Calculated properties

- bare AlN(10-10), surface Al atom (bonded to 3 N, and to F of the adsorbate; 0.2 Å above the adsorbate-free surface's top heavy atom) beside reacted MoF6 (split into F4Mo (on Al and N) and 2 × F (on Al)), coverage 1.08 per nm²: r2SCAN ΔSCF on r2SCAN+rVV10 geometries (remark: its lab check passed, but had no case like this; other products may be lower) ΔBE(Al 2p3/2) vs. the substrate peak -0.20 eV, initial-state term of ΔEB(Al 2p3/2) relative to the substrate line -0.62 eV, final-state (screening) contribution to the Al 2p3/2 binding energy shift from the substrate line 0.42 eV
- amorphous InGaZnO₄ with 6.9 OH groups/nm², Al atom (in C2H6AlO; bonded to O and C, and to 2 O of the surface) of the adsorbed product of the step O-AlEt2* + H2O → O-AlEt(OH)* + C2H6 (earlier: AlEt3 monomer binds at O-H and loses Et as C2H6), areal coverage of 0.86 per square nanometer: r2SCAN ΔSCF on r2SCAN+rVV10 geometries (remark: not checked against measurements; one small patch, and a learned potential made the glass; the surface is metastable, as it has a lower form; the product may have lower forms) Al 2p3/2 core-electron binding energy shift (ΔCEBE) from Al attached to 3 C in gaseous Al(C2H5)3 -1.09 eV, initial-state part of the Al 2p3/2 shift (relative to Al bonded to 3 C in gaseous AlEt3) -0.36 eV, final-state (screening) part of the Al 2p3/2 shift (relative to Al bonded to 3 C in gaseous AlEt3) -0.73 eV
- α-Al₂O₃(0001) after hydroxylation, with 5.1 OH/nm² in terminal and 5.1 OH/nm² in bridging positions, surface Al atom (bonded to 3 O, and to Cl of the adsorbate; 1.7 Å below the adsorbate-free surface's top heavy atom) beside reacted BCl3 (split into BCl2 (on O) and Cl (on Al)), areal coverage of 0.73 per square nanometer: HSE06 ΔSCF on r2SCAN+rVV10 geometries (remark: its lab check passed, but had no case like this; other products may be lower) ΔBE(Al 2p3/2) vs. the substrate peak 0.01 eV
- fluorinated wurtzite ZnO(10-10), with 11.9 F per nm², Al atom (in AlCl2; bonded to 2 Cl, and to F and O of the surface) of reacted AlCl3 (split into AlCl2 (on F and O) and Cl (on Zn)), coverage 0.75 per nm²: HSE06 ΔSCF on r2SCAN+rVV10 geometries (remark: not checked against measurements; the surface is metastable, as it has a lower form; other products may be lower) Al 2p3/2 BE shift from Al with 3 bonded Cl neighbors in AlCl₃ vapor -1.29 eV
- fluorinated monoclinic HfO2(-111), with 18.3 F per nm², Al atom (in CH3Al; bonded to C, and to 3 F of the surface) of reacted AlHMe2 (split into CH3Al (on F) and CH4 (with no bond to the surface)), coverage 0.76 per nm²: r2SCAN ΔSCF on r2SCAN+rVV10 geometries (remark: not checked against measurements; the surface is metastable, as it has a lower form; other products may be lower) core-level Al 2p3/2 binding-energy shift (relative to Al bonded to H and 2 C in gaseous AlHMe2) 2.65 eV, initial-state part of the Al 2p3/2 shift (relative to Al bonded to H and 2 C in gaseous AlHMe2) 3.43 eV, final-state (screening) part of the Al 2p3/2 shift (relative to Al bonded to H and 2 C in gaseous AlHMe2) -0.78 eV
- pristine Cu(111), Al atom (in C2H6Al; bonded to 2 C, and to 3 Cu of the surface) of the adsorbed product of the step AlHMe2 → AlMe2* + H*, areal coverage of 1.14 per square nanometer: PBEsol ΔSCF on r2SCAN+rVV10 geometries (remark: not checked against measurements; the product may have lower forms) core-level Al 2p3/2 binding-energy shift (relative to Al bonded to H and 2 C in gaseous AlHMe2, after adding the adsorbate-free surface's work function) -2.35 eV
- pristine NiAl (110) facet, surface Al atom (bonded to 6 Ni and 2 Al, and to Cl of the adsorbate; 0.1 Å above the adsorbate-free surface's top heavy atom; one of 4 alike) beside intact adsorbed NbCl5, areal coverage of 1.08 per square nanometer: PBEsol ΔSCF on r2SCAN+rVV10 geometries (remark: its lab check passed, but had no case like this) ΔBE(Al 2p3/2) vs. the substrate peak 0.40 eV
- pristine GaAs (110) facet, Al atom (bonded to 2 C and Cl, and to As of the surface) of intact adsorbed AlMe2Cl, areal coverage of 0.74 per square nanometer: r2SCAN ΔSCF on r2SCAN+rVV10 geometries (remark: not checked against measurements) chemical shift of the aluminum 2p3/2 binding energy relative to aluminum bound to 2 C and Cl in vapour-phase dimethylaluminium chloride -2.31 eV, initial-state Al 2p3/2 CLS vs. Al bonded to 2 C and Cl in gas-phase AlMe2Cl -0.13 eV, ΔEFS for Al 2p3/2 relative to Al bonded to 2 C and Cl in gaseous AlMe2Cl -2.18 eV
- pristine Ta(110), Al atom (in C2H5Al; bonded to 2 C, and to 2 Ta of the surface) of reacted AlMe3 (split into C2H5Al (on Ta), H (on Ta) and CH3 (on Ta)), areal coverage of 0.81 per square nanometer: RPBE ΔSCF on r2SCAN+rVV10 geometries (remark: not checked against measurements; other products may be lower) core-level Al 2p3/2 binding-energy shift (relative to Al bonded to 3 C in gaseous AlMe3, after adding the adsorbate-free surface's work function) -2.23 eV
- gaseous trihydrido(trimethylamine)aluminium (AlH3(NMe3)), Al atom (bonded to 3 H and N), in the isolated-molecule limit: CCSD(T) with a fixed core hole on r2SCAN+rVV10 geometries (remark: its lab check passed, but lacked some of these elements) Al 2p3/2 BE shift from Al with 3 bonded Cl neighbors in AlCl₃ vapor -4.11 eV
- Si₀.₅Ge₀.₅(100)(2×1) surface with one hydrogen atom bonded to each end of every dimer, Al atom (in C6H18AlN3; bonded to 3 N, and to Ge of the surface) of reacted Al(NMe2)3 (inserted into a surface Ge-Si bond), areal coverage of 0.82 per square nanometer: r2SCAN ΔSCF on r2SCAN+rVV10 geometries (remark: not checked against measurements; one random arrangement of the alloy; other products may be lower) core-level Al 2p3/2 binding-energy shift (relative to Al bonded to 3 N in gaseous Al(NMe2)3) -1.00 eV, initial-state part of the Al 2p3/2 shift (relative to Al bonded to 3 N in gaseous Al(NMe2)3) 0.90 eV, final-state (screening) part of the Al 2p3/2 shift (relative to Al bonded to 3 N in gaseous Al(NMe2)3) -1.90 eV
- bare GaN(10-10), Al atom (in C4H10AlO; bonded to O and C, and to 2 N and Ga of the surface) of reacted AlMe2(OiPr) (split into C4H10AlO (on Ga and N) and CH3 (on Ga)), coverage 1.01 per nm²: HSE06 ΔSCF on r2SCAN+rVV10 geometries (remark: not checked against measurements; other products may be lower) ΔBE(Al 2p3/2) vs. Al bonded to O and 2 C in AlMe2(OiPr) gas -0.60 eV